SnSi5 [P3m1] by r²SCAN (remark: without LO-TO splitting) → highest Γ-point phonon frequency 493 cm⁻¹
Co1 Sn1 Ta1 [F-43m, #216], at the lattice parameters of VCoSn by GGA-PBEsol (remark: without LO-TO splitting) → highest Γ-point phonon frequency 304 cm⁻¹
Bi2 Sc3 Se1 [Immm, #71] by r²SCAN (remark: without LO-TO splitting) → highest Γ-point phonon frequency 221 cm⁻¹
Nb1 V1 [P4/nmm, #129] by GGA-PBEsol (remark: without LO-TO splitting) → highest Γ-point phonon frequency 263 cm⁻¹
Ca1 Fe2 Si2 [I4/mmm, #139], under uniaxial strain of +1% in the [100] direction by PET-OMat-S (machine-learned potential) (remark: without LO-TO splitting) → highest Γ-point phonon frequency 397 cm⁻¹
Hf3 Sn2 Ti1 [Fmm2, #42] by r²SCAN (remark: without LO-TO splitting) → highest Γ-point phonon frequency 270 cm⁻¹
Ir3 Mo1 Ru3 Ta1 [P-6m2, #187] by GGA-PBEsol (remark: without LO-TO splitting) → highest Γ-point phonon frequency 240 cm⁻¹
Ca1 Sn2 [P-3m1, #164], under uniaxial strain of +4.5% in the [11-20] direction by LDA (remark: without LO-TO splitting) → highest Γ-point phonon frequency 165 cm⁻¹
In1 O1 Sn3 [Pm-3m, #221], +2% (001) biaxial strain by GGA-PBEsol (remark: without LO-TO splitting) → highest Γ-point phonon frequency 89 cm⁻¹
Bi2 O7 Sr2 [Imma, #74], +0.5% (010) biaxial strain by MACE-MPA-0 (machine-learned potential) (remark: without LO-TO splitting) → highest Γ-point phonon frequency 633 cm⁻¹
Cu3Au-type MnPt3 by HSE12s (remark: without LO-TO splitting) → highest Γ-point phonon frequency 213 cm⁻¹
C1 Sc2 [P-3m1, #164], +1% (0001) biaxial strain by WC (remark: without LO-TO splitting) → highest Γ-point phonon frequency 462 cm⁻¹
Ti3Cd2 [R-3m], on the lattice of Ti3Al2 by PET-OMat-S (machine-learned potential) (remark: without LO-TO splitting) → highest Γ-point phonon frequency 261 cm⁻¹
irarsite (IrAsS) [P213] by r²SCAN+D3(BJ) (remark: without LO-TO splitting) → highest Γ-point phonon frequency 400 cm⁻¹
Al2 Pd1 [Fm-3m, #225], sheared by +2.25% between the [110] and [001] axes by PET-MAD-S 1.6 (machine-learned potential) (remark: without LO-TO splitting) → highest Γ-point phonon frequency 274 cm⁻¹
Fe1 Ti4 [I4/m, #87], +1.6% (001) biaxial strain by EAM (force field) (remark: without LO-TO splitting) → highest Γ-point phonon frequency 293 cm⁻¹